First-principles data

Within r2SCAN, MgNaAs (space group P4/nmm) (-1.5% uniaxial strain parallel to [100]) is found to have a total energy per atom referenced to zero strain of 1.289 meV atom⁻¹ and an applied uniaxial stress (σ > 0 for tension) of -1.218 GPa.